First-principles data

1. first transition state in the aqueous cleavage of the Si-O bond of Si(CH2CH2CF3)(OH)2-OSiH3 (a cluster model of a low-k film or a silane's monolayer) by OH⁻, 3 further explicit waters, etchant at 1 mol/L, associative path; at this point: Si-O forms: ωB97M-V/SMD//B3LYP-D4 Wiberg index of the scissile Si–O bond to the leaving group 0.64, intrinsic atomic orbital (IAO) charge on the Si center 1.80 e, charge of the departing O atom in the intrinsic atomic orbital basis -1.03 e, bond order (Wiberg) of the nascent Si–O bond 0.20
2. Ru(0001)-(2×2) with 0.25 ML of O in hcp sites, Ru atom (bonded to H and 5 C, and to O and 3 Ru of the surface) of intact adsorbed (benzene)(1,3-cyclohexadiene)ruthenium, θ = 0.99 nm⁻²: PBEsol ΔSCF on r²SCAN+rVV10 geometries (remark: not checked against measurements; partly dissociated, with a bond stretched by over 18%; at best metastable, as a reacted form is lower; less sure for a transition metal in a compound) core-level Ru 3d5/2 binding-energy shift (relative to Ru bonded to 10 C in gaseous Ru(C6H6)(chd), after adding the adsorbate-free surface's work function) -0.37 eV
3. Ta at the Σ9 symmetric tilt GB in fcc Ir with boundary plane (114) and tilt axis [11̄0], substitutional at Ir site, 0.8 solute atoms/nm²: LAK + Landauer transport (remark: the same calculation in r2SCAN missed its lab check on pure metals' clean boundaries; a lower structure may exist; may not be converged) solute-induced increase in specific grain boundary resistance 0.038 fΩ m², AR 0.608 fΩ m², mean reflection coefficient for electrons 55.0 %, areal Landauer conductance 0.9052 ×10¹⁵ S/m²
4. CoSi2 in Fm-3m, fluorite-type structure, in shear on (111) along [1-10], other stresses relaxed: r2SCAN meta-GGA (remark: past the first instability in r2SCAN) length of the most stretched Si–Si bond at 35% shear strain 3.581 Å, length of the most stretched Si–Si bond at 36.8% shear strain 3.628 Å, length of the most stretched Si–Si bond at 38.5% shear strain 3.676 Å, length of the most stretched Si–Si bond at 42% shear strain 3.711 Å
5. clean GaAs(110), surface As atom (bonded to 3 Ga, and to Mg of the adsorbate; 0.2 Å below the adsorbate-free surface's top heavy atom) beside intact adsorbed MgCp2, θ = 0.74 nm⁻²: HSE06 ΔSCF on r²SCAN+rVV10 geometries (remark: its lab check passed, but had no case like this; partly dissociated, with a bond stretched by over 18%; its calibration, in a metal, may not carry over) As 3d5/2 binding energy (referenced to the vacuum level of the adsorbate-free surface, calibrated to one measured line) 45.56 eV
6. Si2H6 adsorbed on Si-terminated IrSi(011) (axes b < a < c) precovered with 7.6 Si per nm², 1.57 nm² cell: rev-vdW-DF2 (remark: this method missed its lab check on clean surfaces; an adsorbed state may be short-lived; it may split as it lands; it binds differently on the clean surface) weakening of adsorption relative to the clean surface (positive if weaker) 0.00 eV
7. B3-type ZnS with Mg at 33.3% cation-site occupancy, stress-free, Zn₃₂Mg₁₆S₄₈ SQS supercell, one configuration: r2SCAN meta-GGA (remark: not checked against measurements) ΔE vs. wurtzite (B4) 0.8 meV per formula unit
8. magnesium- and zirconium-codoped wurtzite Al₀.₇₅Sc₀.₂₅N, with 4.17% and 4.17% of cation sites occupied, respectively, fully relaxed, one Al₃₂Sc₁₂Zr₂Mg₂N₄₈ SQS, uniform switching through the layered hexagonal (P6_3/mmc) structure: HSE06 on r²SCAN+rVV10 geometries (remark: not checked against measurements) ΔE_sw (switching barrier) 86.4 meV per formula unit
9. rutile stannic oxide in P4₂/mnm, Ta-on-Sn substitution neighboring a Ga-on-Sn substitution, charge +1, spin 1/2, about Cs symmetry, nucleus: Sn with 6 O at 2.05 to 2.09 Å, 4.86 Å from the atom with the most spin, mean of 2 alike: DD-PBE0 on HSE06 geometries atomic spin population (Voronoi partitioning) 0.000 electrons
10. β-Si₃N₄(0001) surface terminated with 6.0 NH₂ and 6.0 NH per nm², band of the Hf-N stretch of NH2 bonded to Hf and N (mixed with the symmetric Hf-N stretch of NH2 bonded to Hf and Si; one mode per cell) at the reacting site after the step N-HfCl3* + N2H4 → N-HfCl2(NHNH2)* + HCl (earlier: HfCl4 binds at N-H and loses Cl as HCl), computational cell 1.5 nm² in area: rev-vdW-DF2 (remark: the product may have lower forms) average bond length for the stretching mode 2.304 Å
11. amorphous indium gallium zinc oxide with an atomic ratio of In:Ga:Zn = 2:1:2, In atom (neighbours O at 2.11, 2.14, 2.20, 2.23 and 2.37 Å; H at 1.92 Å; nearest metal Zn at 2.96 Å; 1.92 Å from the defect) at an O vacancy holding one H (charge -1; as H on metal; the missing O was bonded to 3 In and 1 Ga; nearest metals Ga at 1.8 Å, In at 2.2 Å, In at 2.4 Å, In at 2.5 Å and Ga at 3.4 Å): r²SCAN ΔSCF (remark: not checked against measurements; a learned potential made the glass; it may ionize in a larger cell; metals trap two of the electrons, and in HSE06 such forms are almost never as stable as charge +1; without the cell's charged background, about 0.2 eV higher per unit of positive charge) E_B(In 3d) − ⟨E_B(In 3d, defect-free film)⟩ -0.39 eV
12. tetragonal strontium titanium oxide in I4/mcm, O vacancy neighboring a Mg-on-Ti substitution, charge +1, spin 1/2, on the O site with 4 Sr and 2 Ti at a mean 2.49 Å, about C1 symmetry, nucleus: O with 2 Ti at 1.90 to 2.05 Å and 2 Sr at 2.62 to 2.68 Å, 2.85 Å from the atom with the most spin: r²SCAN on HSE06 geometries (remark: this charge is never the stable one; some of the distortion may be the host's own) nuclear quadrupole coupling constant of ¹⁷O -1.27 MHz, atomic spin population (Voronoi partitioning) 0.042 electrons
13. surface-fluorinated monoclinic HfO₂(1̄11) (F areal density 18.3 nm⁻²), recoil ejection of HfF from the surface, single trajectory, E_recoil = 22.28 eV, HfF with its bridging ligands kicked collectively along the outward normal, 3 Hf–O + 3 Hf–F + 1 F–Hf bonds to the surface, Hf depth 2.23 Å below the top atom, cell area 1.31 nm², 0 K, leaving fragment = kicked atoms + ligands still attached − any lost: r²SCAN molecular dynamics kinetic energy of the leaving fragment in the normal direction, t = 262.76 fs 3.19 eV
14. subsurface F interstitial in CoSi(100) (Co/Si termination), 4 F adatoms per cell (5.1 nm⁻²), the most weakly bound one moved to its preferred site between 2.15 and 4.3 Å deep while the rest remain adsorbed: r²SCAN+rVV10 on rescaled rev-vdW-DF2 geometries (remark: the same calculation in rev-vdW-DF2 missed its lab check on pure metals; the slab may have a lower magnetic state; metastable, as a structure with a displaced host atom lies lower) energy with respect to surface-adsorbed F 5.85 eV
15. diffusion of the interstitial O in bulk NiSi2: r2SCAN meta-GGA (remark: this method missed its lab check) migration energy 0.96 eV
16. α-quartz silicon dioxide in P3₂21, Si vacancy neighboring a Zr-on-Si substitution, spin-polarized, total moment 0 μB at charge state -2 and 1 μB at charge state -3, not the lowest-energy structure but a metastable one at charge state -2: r2SCAN meta-GGA (remark: it has rearranged away from the named sites; the same atoms are lower as another defect; a lower electronic state was found; one charge is never the lowest (negative U); an unsure charge correction; such energies were too low in their lab check) vertical optical ionization energy, electron to the conduction band, initial charge state -3 4.59 eV, photon energy of vertical emission on hole capture at charge -3, if radiative 2.02 eV
17. decomposition of HCOOH* to HCOO* + H* on the (321) surface of molybdenum precovered with ethylbenzene at 1.2 molecules per square nanometer, 1.67 nm² cell, PhEt: ethylbenzene: harmonic transition-state theory on optB88-vdW//rev-vdW-DF2 (remark: the same calculation in rev-vdW-DF2 missed its lab check on clean surfaces' barriers) base-10 logarithm of the forward reaction rate constant in s⁻¹ at 200 °C 9.3, base-10 logarithm of the forward reaction rate constant in s⁻¹ at 300 °C 9.9, base-10 logarithm of the forward reaction rate constant in s⁻¹ at 400 °C 10.4, log10 of the reverse reaction rate per site in s⁻¹ at unit coverages and 300 °C -4.1
18. zinc-blende ZnTe, H-on-Te substitution, q = +1, H relaxed into a vacancy–H_i-like complex, phonon–electron scattering omitted, n_def = 1 × 10^20 cm^-3: PBEsol (partly with r²SCAN force constants) + T-matrix and Boltzmann transport (remark: the same calculation in r2SCAN missed its lab check on dopants that give free carriers; the defect's scattering is probably a little low) average phonon-defect scattering rate at 0.5 THz 0.84 ns⁻¹, average phonon-defect scattering rate at 1 THz 30 ns⁻¹, average phonon-defect scattering rate at 1.5 THz 72 ns⁻¹, average phonon-defect scattering rate at 2 THz 79 ns⁻¹
19. amorphous indium gallium zinc oxide with an atomic ratio of In:Ga:Zn = 3:2:1, In atom (with a share of the trapped electrons; neighbours O at 2.19, 2.25, 2.27 and 2.27 Å; nearest metal In at 2.98 Å; 2.76 Å from the defect) at interstitial H (charge -1; as a hydroxyl; nearest metals Ga at 2.5 Å, Ga at 2.6 Å, Ga at 2.6 Å, In at 2.8 Å and In at 2.8 Å): LAK on r²SCAN geometries (remark: such values missed their lab check, which had only other elements; a learned potential made the glass; it may ionize in a larger cell; metals trap two of the electrons, and in HSE06 such forms are almost never as stable as charge +1; includes a lasting rearrangement of the glass; the sign means little, as η is near 1) ¹¹⁵In NQCC (C_Q) 140 MHz, electric-field-gradient (EFG) asymmetry η 0.98
20. hydrogen interstitial near the heterointerface of an amorphous HfO₂ film on amorphous In₂O₃, 2.1 Å from interface 1 in a-HfO₂, bonded to 1 O for q = +1 and to 2 Hf + 1 In for q = -1: TASK (remark: one site in one model; shallow levels aren't counted) stable charge state q for any E_F in the a-In₂O₃ gap 1 e
21. amorphous In-Ga-Zn oxide (In:Ga:Zn = 5:1:6), O atom (bonded to 2 In and 2 Zn at 1.94 to 2.21 Å), defect-free, quenched sample 5: r2SCAN meta-GGA (remark: such values missed their lab check; a learned potential made the glass) nuclear quadrupole coupling constant C_Q of ¹⁷O 1.93 MHz, electric-field-gradient (EFG) asymmetry η 0.42
22. aluminium (Al) in Fm3̄m, zirconium replacing aluminum at the 60-degree (1/2)⟨110⟩ dislocation, 1/2⟨110⟩(111) slip system, dislocation line along ⟨110⟩, one defect every 8.5 Å along the dislocation: DFT (PBEsol) bulk value of the shortest Zr bond length 2.85 Å, net charge on the zirconium atom from Löwdin population analysis, in the bulk 0.06 e
23. tantalum heminitride (Ta₂N) in P3̄m1, suspended (0001)-oriented film, 1.47 nm in thickness,, 9 atomic planes, both surfaces ending in Ta 1.26 Å above the adjacent N plane as cut: PBEsol on rescaled r²SCAN geometries (remark: not checked against measurements) excess energy with respect to bulk at 0 K 0.360 eV per atom, effective surface energy γ_eff at 0 K (excess energy per nominal area) 3.20 J m-2
24. beta-Ga2O3 in C2/m, Ca on Ga's site next to Cl on O's site, charge +1, spin 1/2, on the O site with 3 Ga at a mean 1.91 Å and the Ga site with 6 O at a mean 2.00 Å, about C1 symmetry, nucleus: O with 3 Ga at 1.86 to 1.96 Å, 2.71 Å from the atom with the most spin: r²SCAN on HSE06 geometries (remark: in a test radical the isotropic part was over 25% off the all-electron value) a_iso(¹⁷O) -11.4 MHz, ¹⁷O anisotropic hfi parameter (A∥ − a)/2 -11.8 MHz